{"compound": "AgFeMo2O8", "space_group": "P2, No. 3", "system": "neutral copper interstitial, cell size N_atoms = 24", "method": "LDA+U", "remark": "not the ground state", "total magnetization of the cell [μ_B]": 9, "maximum spin magnetic moment on a single atom [μ_B]": 4.088}
{"compound": "Al4PAs2Sb", "space_group": "R3m, No. 160", "system": "neutral antisite aluminum on the antimony sublattice, cell size N_atoms = 32", "method": "hybrid DFT (HSE06)", "remark": "doubtful", "total magnetization of the cell [μ_B]": 0.500, "maximum spin magnetic moment on a single atom [μ_B]": 0.048}
{"compound": "GeCS4", "space_group": "I-4, No. 82", "system": "indium replacing germanium, on 1 of 5 sublattice sites", "method": "WC", "remark": "doubtful: the moment doesn't fit the electron count, so bands are partly filled on this k-mesh", "total magnetization of the cell [μ_B]": 0.623, "maximum spin magnetic moment on a single atom [μ_B]": 0.047}
{"compound": "CsLaS2", "space_group": "R-3m, No. 166", "system": "cadmium replacing lanthanum, on 1 of 7 sublattice sites", "method": "DFT (r2SCAN)", "total magnetization of the cell [μ_B]": 1, "maximum spin magnetic moment on a single atom [μ_B]": 0.119}
{"compound": "ordered Hf0.25Zr0.75O2", "space_group": "Amm2, No. 38", "system": "niobium replacing zirconium (site 2 of 2), on 1 of 6 sublattice sites", "method": "DFT-PBEsol", "total magnetization of the cell [μ_B]": 0.999, "maximum spin magnetic moment on a single atom [μ_B]": 0.715}
{"compound": "rocksalt CdO", "system": "chromium replacing cadmium, 25% Cr substitution", "method": "AM05", "remark": "doubtful: the moment doesn't fit the electron count, so bands are partly filled on this k-mesh", "total magnetization of the cell [μ_B]": 3.888, "maximum spin magnetic moment on a single atom [μ_B]": 3.736}
{"compound": "InGaAlN3", "space_group": "P3m1, No. 156", "system": "neutral indium monovacancy (site 2 of 2), cell size N_atoms = 36", "method": "DFT-PBE", "total magnetization of the cell [μ_B]": 2.997, "maximum spin magnetic moment on a single atom [μ_B]": 0.503}
{"compound": "Ti3SnO8", "space_group": "Immm, No. 71", "system": "nitrogen replacing oxygen (site 1 of 3), 3.12% N substitution", "method": "LDA+U", "total magnetization of the cell [μ_B]": 1, "maximum spin magnetic moment on a single atom [μ_B]": 0.509}